Relaxed structures from a DFT study of the ligand transfer F* + SiCl4 → Cl* + SiFCl3, which hands Cl to a top Li atom (originally bonded to 5 F) on LiF(100)

They can include metastable forms and reference structures, such as a clean host or a free molecule. Learned potentials proposed many of the starting structures, and made any amorphous part.

A slab (Cl4F75Li75Si), relaxed in r2SCAN+rVV10 with the first 60 atoms held:
155
Lattice="11.5842 0 0 -5.4514 10.2214 0 0 0 27.5" pbc="T T F"
F 0 0 6
F 2.726 0.682 6
F 5.452 1.363 6
F 8.177 2.044 6
F -0.681 2.726 6
F 2.045 3.407 6
F 4.77 4.088 6
F 7.496 4.77 6
F -1.363 5.451 6
F 1.363 6.133 6
F 4.089 6.814 6
F 6.814 7.496 6
F -2.044 8.177 6
F 0.682 8.859 6
F 3.407 9.54 6
Li 7.155 0.34 6.057
Li 9.881 1.022 6.057
Li 1.022 1.703 6.057
Li 3.748 2.385 6.057
Li 6.473 3.066 6.057
Li 9.199 3.748 6.058
Li 0.341 4.429 6.057
Li 3.066 5.111 6.057
Li 5.792 5.792 6.057
Li -3.066 6.473 6.057
Li -0.341 7.155 6.058
Li 2.385 7.836 6.057
Li 5.111 8.518 6.057
Li -3.748 9.199 6.057
Li -1.022 9.881 6.058
Li 0 0 7.998
F 7.155 0.341 8.009
Li 2.725 0.681 7.998
F 9.881 1.022 8.008
Li 5.451 1.363 7.999
F 1.023 1.704 8.008
Li 8.177 2.044 7.998
F 3.748 2.385 8.009
Li -0.682 2.725 7.998
F 6.474 3.067 8.008
Li 2.044 3.407 7.998
F 9.2 3.748 8.008
Li 4.77 4.088 7.998
F 0.341 4.429 8.008
Li 7.495 4.77 7.998
F 3.067 5.111 8.009
Li -1.363 5.451 7.998
F 5.793 5.792 8.008
Li 1.363 6.133 7.998
F -3.066 6.474 8.008
Li 4.088 6.814 7.998
F -0.34 7.155 8.008
Li 6.814 7.495 7.998
F 2.385 7.837 8.009
Li -2.045 8.177 7.998
F 5.111 8.518 8.008
Li 0.681 8.858 7.998
F -3.747 9.199 8.008
Li 3.407 9.54 7.998
F -1.022 9.881 8.008
F 0 0 9.993
Li 7.156 0.341 9.993
F 2.726 0.681 9.993
Li 9.881 1.022 9.993
F 5.452 1.363 9.994
Li 1.022 1.703 9.993
F 8.177 2.044 9.993
Li 3.748 2.385 9.993
F -0.682 2.726 9.993
Li 6.474 3.067 9.994
F 2.044 3.407 9.993
Li 9.199 3.748 9.993
F 4.771 4.088 9.994
Li 0.341 4.429 9.993
F 7.496 4.771 9.994
Li 3.067 5.11 9.993
F -1.363 5.451 9.993
Li 5.793 5.792 9.994
F 1.363 6.133 9.992
Li -3.066 6.474 9.994
F 4.089 6.814 9.993
Li -0.341 7.155 9.992
F 6.815 7.496 9.994
Li 2.386 7.836 9.993
F -2.044 8.177 9.993
Li 5.111 8.518 9.993
F 0.682 8.859 9.993
Li -3.748 9.199 9.993
F 3.407 9.54 9.993
Li -1.022 9.881 9.993
Li 0.001 0 11.989
F 7.155 0.34 11.978
Li 2.726 0.681 11.989
F 9.881 1.022 11.978
Li 5.452 1.364 11.989
F 1.022 1.703 11.979
Li 8.177 2.045 11.991
F 3.747 2.383 11.977
Li -0.682 2.726 11.99
F 6.475 3.067 11.981
Li 2.043 3.406 11.988
F 9.198 3.748 11.981
Li 4.771 4.088 11.989
F 0.342 4.428 11.976
Li 7.495 4.773 11.992
F 3.065 5.111 11.976
Li -1.363 5.45 11.989
F 5.791 5.793 11.981
Li 1.363 6.132 11.987
F -3.065 6.475 11.98
Li 4.089 6.814 11.988
F -0.339 7.156 11.976
Li 6.815 7.496 11.991
F 2.385 7.836 11.977
Li -2.044 8.178 11.988
F 5.109 8.519 11.978
Li 0.682 8.859 11.987
F -3.746 9.201 11.978
Li 3.408 9.54 11.988
F -1.021 9.881 11.978
Li 7.155 0.337 13.927
Li 9.882 1.021 13.927
Li 1.022 1.704 13.932
Li 3.748 2.384 13.93
Li 6.471 3.065 13.936
Li 9.202 3.747 13.936
Li 0.338 4.43 13.932
Li 3.063 5.106 13.924
Li 5.789 5.796 13.939
Li -3.064 6.479 13.939
Li -0.335 7.154 13.922
Li 2.387 7.835 13.93
Li 5.112 8.519 13.93
Li -3.749 9.2 13.931
Li -1.021 9.881 13.929
F 0 0.001 13.99
F 2.726 0.681 13.991
F 5.453 1.361 13.992
F 8.178 2.039 13.983
F -0.683 2.724 13.993
F 2.042 3.407 13.99
F 4.765 4.082 13.98
F 7.494 4.779 13.996
F -1.356 5.448 13.979
F 1.364 6.132 13.99
F 4.082 6.815 13.991
F 6.813 7.503 13.981
F -2.037 8.181 13.989
F 0.684 8.857 13.99
F 3.408 9.54 13.991
Cl 5.555 5.763 16.777
Cl -2.829 6.593 16.767
Cl 7.878 3.4 16.947
Si 7.389 5.286 17.49
Cl 7.363 5.41 19.508

A slab (Cl4F75Li75Si), relaxed in r2SCAN+rVV10 with the first 60 atoms held:
155
Lattice="11.5842 0 0 -5.4514 10.2214 0 0 0 27.5" pbc="T T F"
F 0 0 6
F 2.726 0.682 6
F 5.452 1.363 6
F 8.177 2.044 6
F -0.681 2.726 6
F 2.045 3.407 6
F 4.77 4.088 6
F 7.496 4.77 6
F -1.363 5.451 6
F 1.363 6.133 6
F 4.089 6.814 6
F 6.814 7.496 6
F -2.044 8.177 6
F 0.682 8.859 6
F 3.407 9.54 6
Li 7.155 0.34 6.057
Li 9.881 1.022 6.057
Li 1.022 1.703 6.057
Li 3.748 2.385 6.057
Li 6.473 3.066 6.057
Li 9.199 3.748 6.058
Li 0.341 4.429 6.057
Li 3.066 5.111 6.057
Li 5.792 5.792 6.057
Li -3.066 6.473 6.057
Li -0.341 7.155 6.058
Li 2.385 7.836 6.057
Li 5.111 8.518 6.057
Li -3.748 9.199 6.057
Li -1.022 9.881 6.058
Li 0 0 7.998
F 7.155 0.341 8.009
Li 2.725 0.681 7.998
F 9.881 1.022 8.008
Li 5.451 1.363 7.999
F 1.023 1.704 8.008
Li 8.177 2.044 7.998
F 3.748 2.385 8.009
Li -0.682 2.725 7.998
F 6.474 3.067 8.008
Li 2.044 3.407 7.998
F 9.2 3.748 8.008
Li 4.77 4.088 7.998
F 0.341 4.429 8.008
Li 7.495 4.77 7.998
F 3.067 5.111 8.009
Li -1.363 5.451 7.998
F 5.793 5.792 8.008
Li 1.363 6.133 7.998
F -3.066 6.474 8.008
Li 4.088 6.814 7.998
F -0.34 7.155 8.008
Li 6.814 7.495 7.998
F 2.385 7.837 8.009
Li -2.045 8.177 7.998
F 5.111 8.518 8.008
Li 0.681 8.858 7.998
F -3.747 9.199 8.008
Li 3.407 9.54 7.998
F -1.022 9.881 8.008
Li 7.149 0.345 9.992
F 2.721 0.672 9.999
Li 9.882 1.025 9.996
F 5.448 1.365 9.991
Li 1.022 1.703 9.998
F 8.175 2.046 9.989
Li 3.749 2.384 9.997
F -0.681 2.723 9.989
Li 6.475 3.068 10.001
F 2.05 3.405 9.988
Li 9.195 3.746 9.998
F 4.776 4.098 9.999
Li 0.346 4.427 9.993
F 7.494 4.782 10.001
Li 3.067 5.111 9.998
F -1.368 5.455 9.997
Li 5.788 5.779 9.988
F 1.366 6.134 9.989
Li -3.052 6.465 9.99
F 4.101 6.817 9.997
Li -0.341 7.159 9.999
F 6.816 7.495 9.971
Li 2.383 7.835 9.996
F -2.056 8.173 10.001
Li 5.099 8.525 9.984
F 0.678 8.86 9.989
Li -3.738 9.21 9.989
F 3.411 9.537 9.994
Li -1.023 9.879 10.001
F 6.137 10.21 9.998
Li 6.823 7.491 11.832
F 7.148 0.346 11.968
Li 2.725 0.678 12.001
F 9.874 1.017 11.969
Li 5.445 1.367 11.993
F 1.023 1.694 11.975
Li 8.172 2.05 11.988
F 3.747 2.386 11.972
Li -0.68 2.723 11.986
F 6.469 3.073 11.978
Li 2.049 3.403 11.987
F 9.199 3.748 11.971
Li 4.772 4.092 12.001
F 0.355 4.421 11.959
Li 7.491 4.781 12.027
F 3.076 5.115 11.975
Li -1.352 5.445 11.985
F 5.819 5.833 12.033
Li 1.367 6.134 11.986
F -3.099 6.494 12.034
Li 4.102 6.814 12.003
F -0.34 7.156 11.972
F 2.387 7.845 11.968
Li -2.055 8.176 12.026
F 5.144 8.499 12.009
Li 0.674 8.861 11.987
F -3.77 9.157 12.034
Li 3.39 9.551 11.977
F -1.03 9.883 11.976
Li -5.445 10.21 12.004
Li 7.143 0.348 13.936
Li 9.87 1.043 13.93
Li 1.014 1.716 13.936
Li 3.745 2.388 13.942
Li 6.482 3.048 13.945
Li 9.205 3.732 13.943
Li 0.355 4.422 13.924
Li 3.051 5.112 13.935
F -1.306 5.418 13.926
F 4.112 6.857 13.935
Li -0.323 7.16 13.942
Li 2.363 7.835 13.929
Li -1.003 9.883 13.946
F 6.107 10.18 13.938
F 2.734 0.713 13.98
F 5.455 1.361 13.978
F 8.177 2.047 13.974
F -0.679 2.708 13.973
F 2.036 3.413 13.973
F 4.746 4.067 13.98
F 7.487 4.762 13.974
F 1.38 6.14 13.972
F -2.039 8.188 13.975
Li 4.965 8.606 13.97
F 0.68 8.858 13.973
F 3.371 9.563 13.979
Li 5.725 5.673 14.105
Li -2.926 6.39 14.059
Li -3.674 9.313 14.105
F 7.004 7.384 14.915
Cl -2.693 6.23 16.553
Cl 5.364 6.185 16.646
Cl -4.265 9.391 16.646
Si 7.128 7.308 16.76
Cl 7.132 7.308 18.872
